Simulation summary

When AlTeI (space group Pnma) is calculated with r2SCAN+rVV10, the ΔEf is -0.65 eV atom⁻¹.